formula, case, functional, remark, result
α-cristobalite SiO2(101) with 4.9 NH2 per nm², "reaction aniline → NHPh* + H* (by N-H scission, opening one of the surface's Si-O bonds), 1.63 nm² cell, gas at 10 Pa", transition-state theory on r2SCAN+rVV10, "this method missed its lab check on sticking probabilities; the slab has a lower form; the surface is metastable, as it has a lower form; with estimated vibrations", "log10 of the frequency factor for reaction of the adsorbed molecule in s⁻¹ at 250 °C 11.7; log10 of the surface reaction rate constant relative to the adsorbed state, k in s⁻¹, T = 250 °C -8.4"
clean (0001) surface of ruthenium, "reaction [C4H10O3P]H* + HfCl4 → [C4H10O3P]HfCl3* + HCl at a full inhibitor layer of butylphosphonic acid (bound by BuPO3H2 → PC4H10O3* + ½ H2; 5.7 per nm²), less one molecule per cell,, 1.57 nm² cell, gas at 10 Pa", transition-state theory on r2SCAN+rVV10, "not checked against measurements; from a constrained structure, not a true saddle; the reference layer relaxed to a lower form; the top may be a constrained point on the way into the layer; with estimated vibrations", "log10 of the frequency factor for reaction of the adsorbed molecule in s⁻¹ at 250 °C 13.0; log10 of the surface reaction rate constant relative to the adsorbed state, k in s⁻¹, T = 250 °C -0.1"
clean TiN (100) facet, "reaction [C2H2N3]* + MoO2Cl2 → Cl* + [C2H2N3]MoO2Cl* at a full inhibitor layer of 1,2,4-triazole (bound by triazole → C2H2N3* + ½ H2; 5.6 per nm²), 1.78 nm² cell, gas at 10 Pa", transition-state theory on r2SCAN+rVV10, "not checked against measurements; from a constrained structure, not a true saddle; with estimated vibrations", "log10 of the frequency factor for reaction of the adsorbed molecule in s⁻¹ at 400 °C 13.2; log10 of the surface reaction rate constant relative to the adsorbed state, k in s⁻¹, T = 400 °C -20.7"
clean (110) surface of molybdenum, "reaction MoCl5 → MoCl4* + Cl* at a full inhibitor layer of butanal (bound by butanal → C4H7O* + ½ H2; 5.9 per nm²), 1.54 nm² cell, gas at 10 Pa", transition-state theory on r2SCAN+rVV10, "not checked against measurements; each molecule is taken to wait as the bound ion; from a constrained structure, not a true saddle; the adsorbed precursor is ionized, so this holds only at about one per cell; the inhibitors move aside, over an unknown barrier; the rate leaves out the wait in a deeper state, so may be far too fast; the top may be a constrained point on the way into the layer; with estimated vibrations", "log10 of the frequency factor for reaction of the adsorbed molecule in s⁻¹ at 400 °C 12.2; log10 of the surface reaction rate constant relative to the adsorbed state, k in s⁻¹, T = 400 °C 3.9"
β-Si3N4(0001) surface terminated with 6.0 OH nm⁻² and 6.0 NH nm⁻², "reaction Ru(cymene)(chd) → Ru(cymene)* + chd (Ru(cymene)(chd) = (1,3-cyclohexadiene)(p-cymene)ruthenium), 1.50 nm² cell, gas at 10 Pa", transition-state theory on r2SCAN+rVV10, "this method missed its lab check on sticking probabilities; a lower path may exist; from a constrained structure, not a true saddle; the slab has a lower form; with estimated vibrations", "log10 of the frequency factor for reaction of the adsorbed molecule in s⁻¹ at 250 °C 13.1; log10 of the surface reaction rate constant relative to the adsorbed state, k in s⁻¹, T = 250 °C -19.7"
clean (110) surface of tungsten, "reaction Ru(tmm)(CO)3 → C7H5O3Ru* + H* (by C-H scission; Ru(tmm)(CO)3 = tricarbonyl(trimethylenemethane)ruthenium) at a full inhibitor layer of butanal (bound by butanal → C4H7O* + ½ H2; 4.0 per nm²), less one molecule per cell,, 1.48 nm² cell, gas at 10 Pa", transition-state theory on r2SCAN+rVV10, "not checked against measurements; from a constrained structure, not a true saddle; the inhibitors move aside, over an unknown barrier; the top may be a constrained point on the way into the layer; with estimated vibrations", "log10 of the frequency factor for reaction of the adsorbed molecule in s⁻¹ at 250 °C 13.1; log10 of the surface reaction rate constant relative to the adsorbed state, k in s⁻¹, T = 250 °C 0.8"
clean (111) surface of copper, "reaction [C4H9S]* + HfCp(NMe2)3 → NMe2* + [C4H9S]Hf(C5H5)(NMe2)2 (HfCp(NMe2)3 = (cyclopentadienyl)tris(dimethylamido)hafnium) at a full inhibitor layer of butanethiol (bound by BuSH → C4H9S* + ½ H2; 6.1 per nm²), less one molecule per cell,, 1.48 nm² cell, gas at 10 Pa", transition-state theory on r2SCAN+rVV10, "not checked against measurements; a surface atom is drawn up, over an unknown barrier; an inhibitor lifts off the surface, over an unknown barrier; from a constrained structure, not a true saddle; with estimated vibrations", "log10 of the frequency factor for reaction of the adsorbed molecule in s⁻¹ at 250 °C 12.7; log10 of the surface reaction rate constant relative to the adsorbed state, k in s⁻¹, T = 250 °C -20.7"
amorphous HfO2 with 6.7 OH per nm², "reaction O-[C5H13O2Si]* + Ru(EtCp)2 → O-Ru(EtCp)* + [C5H13O2Si]EtCp* (Ru(EtCp)2 = bis(ethylcyclopentadienyl)ruthenium) at a full inhibitor layer of trimethoxy(propyl)silane (bound by Si(nPr)(OMe)3 + H* → SiC5H13O2* + CH4O; 2.5 per nm²), less one molecule per cell,, 1.19 nm² cell, gas at 10 Pa", transition-state theory on r2SCAN+rVV10, "not checked against measurements; from a constrained structure, not a true saddle; one patch of a glass that a learned potential made; with estimated vibrations", "log10 of the frequency factor for reaction of the adsorbed molecule in s⁻¹ at 250 °C 12.5; log10 of the surface reaction rate constant relative to the adsorbed state, k in s⁻¹, T = 250 °C -42.5"
amorphous Al2O3 film surface with an areal OH density of 7.2/nm², "reaction Mo(CO)6 → Mo(CO)5* + CO at a full inhibitor layer of benzotriazole (bound by benzotriazole + OH* → C6H4N3* + H2O; 3.6 per nm²), 1.11 nm² cell, gas at 10 Pa", transition-state theory on r2SCAN+rVV10, "not checked against measurements; from a constrained structure, not a true saddle; one patch of a glass that a learned potential made; the slab has a lower form; with estimated vibrations", "log10 of the frequency factor for reaction of the adsorbed molecule in s⁻¹ at 250 °C 12.3; log10 of the surface reaction rate constant relative to the adsorbed state, k in s⁻¹, T = 250 °C -43.9"